rhombohedral Al10CdO16 (space group #160)
functional: Boltzmann equation in the hybrid HSE06
relative coherence contribution to the lattice thermal conductivity at room temperature (BTE, HSE06): 12.08 %
lattice thermal conductivity anisotropy ratio κ_max/κ_min at room temperature (BTE, HSE06): 1.22
smallest eigenvalue of κ_lat (HSE06, phonon BTE, T = 300 K): 9.47 W/(m·K)
HSE06-BTE average phonon linewidth normalized by frequency at room temperature: 1.24 %
HSE06 lattice thermal conductivity κ_lat at room temperature, averaged over x, y and z: 10.2 W/(m·K)

tetragonal Pd4Th (space group #83)
functional: r²SCAN
G-modulus: 54 GPa
Young's modulus: 145 GPa

monoclinic Sn2Cd2Sb3P (space group #5)
functional: r²SCAN
net magnetic moment μ: 0.00 μB/atom

orthorhombic silver aluminum telluride (space group #72)
functional: r²SCAN
high-frequency dielectric constant ε∞ (r2SCAN): 7.98